Computed values

[r2SCAN] RuIrO4 (Cmmm): theoretical band-gap energy = 0.00 eV
[r2SCAN] Zn₁₆Hf₁₅MoO₄₈ (P1): theoretical band-gap energy = 0.71 eV
[r2SCANh] Ca₇SnGe₁₆O₄₀ (Cm): theoretical band-gap energy = 2.32 eV
[r2SCAN+rVV10] AlHf₃N₄ (Pm-3m): theoretical band-gap energy = 0.00 eV
[r2SCAN] CaVF5 (C2/c): theoretical band-gap energy = 1.16 eV
[evGW0] HgCd₂₄Be₇O₃₂ (Cm): theoretical band-gap energy = 1.90 eV
[r2SCAN] Sr₃In₄Al₂ (Cm): theoretical band-gap energy = 0.00 eV
[HSE06] GdYFe2O6 (Pmc21): theoretical band-gap energy = 3.63 eV
[r2SCAN] ZrAl2Si (I4/mmm): theoretical band-gap energy = 0.00 eV
[r2SCAN] NbCoB₃ (Cmcm), spin-restricted: theoretical band-gap energy = 0.00 eV
[DD-r2SCANH with spin-orbit coupling] ordered Cd₀.₈₇₅Zn₀.₁₂₅Te (F-43m): theoretical band-gap energy = 1.61 eV
[HSE06] Ho₂Sn₂O₇ (Fd-3m) (remark: 4f levels left out): theoretical band-gap energy = 4.53 eV
[HSE06] SrHgSiSe₄ (Ama2): theoretical band-gap energy = 2.41 eV
[HSE06] Nd₄N₂S₃ (C2/m) (remark: 4f levels left out): theoretical band-gap energy = 2.07 eV
[HSE06] Al₄GeS₄ (Pa-3): theoretical band-gap energy = 3.55 eV
[HSE06] Rb₄CdP₂ (R-3m): theoretical band-gap energy = 1.33 eV
[r2SCAN] Ta4Ir (I4/m): theoretical band-gap energy = 0.00 eV
[an optimally tuned hybrid with spin-orbit coupling] BeCdSi₂P₄ (I-4): theoretical band-gap energy = 2.10 eV
[r2SCAN+rVV10] Y₄ZnTe₃ (Cmcm): theoretical band-gap energy = 0.00 eV
[evGW0] LiLa(CN2)2 (P21/m): theoretical band-gap energy = 5.44 eV
[HSE06] LaLuTa2(PO4)4(SO4)2 (P1): theoretical band-gap energy = 4.80 eV
[HSE06] Lu₁₆Zr₁₅SnO₅₆ (Cm): theoretical band-gap energy = 5.69 eV
[HSE06] Ag₂CdSiSeS₃ (Pc): theoretical band-gap energy = 2.37 eV
[an optimally tuned hybrid with spin-orbit coupling] Cu2ZnSiSe3S (Cm): theoretical band-gap energy = 1.97 eV